DFT results

Compound; Space group; System; Theory; Remark; Equilibrium activation energy of diffusion by vacancies, from its most stable site [eV]
cubic Ag; Fm-3m, No. 225; La impurity; optB86b-vdW on r²SCAN geometries; the same calculation in r2SCAN missed its lab check on differences between solutes; 1.18